Calculated properties

* hydroxylated m-HfO2(-111) surface (OH coverage: 2.3 nm⁻² terminal, 2.3 nm⁻² bridging), band of the C-C stretch of CH bonded to two C and Ru (the lower in wavenumber of 2 such; one mode per cell) at the reacting site after the step O-H* + RuCp2 → O-Ru(C5H5)* + CpH, computational cell 1.3 nm² in area: PBEsol (remark: the product may have lower forms) mean length of the stretching bonds 1.436 Å
* titanium (space group P63/mmc), free-standing 0.87 nm diameter [2-1-10] nanowire, 10-atom repeat unit, axial transport at 300 K: RPBE on rescaled r2SCAN geometries (remark: not checked against measurements; functionals differ widely on its moments) ballistic conductance (Fermi level shifted by -0.2 eV) 5.57 G₀, ballistic conductance (Fermi level shifted by -0.1 eV) 6.29 G₀, ballistic conductance (Fermi level shifted by +0.1 eV) 5.60 G₀, ballistic conductance (Fermi level shifted by +0.2 eV) 5.31 G₀
* ZB gallium arsenide, N atom occupying an As lattice site next to an O atom occupying an As lattice site (NAs–OAs), charge 0, spin 1/2, about Cs symmetry, nucleus: As with 4 Ga at 2.45 to 2.46 Å, 6.28 Å from the atom with the most spin, mean of 2 alike: DD-PBE0 on HSE06 geometries (remark: this charge is never the stable one; rough, as it's sensitive to the k-mesh) quadrupole coupling eQVzz/h of ⁷⁵As -6.90 MHz
* α-alumina (space group R-3c), C atom occupying an O lattice site next to a Ca atom occupying an Al lattice site (CO–CaAl), charge 0, spin 1/2, about C1 symmetry, nucleus: C with 1 O at 1.51 Å, 3 Al at 1.91 to 2.14 Å and 1 Ca at 2.31 Å, part of the defect and with the most spin: r2SCAN on HSE06 geometries (remark: this charge is never the stable one) net spin on the atom (in its Voronoi cell) 0.631 electrons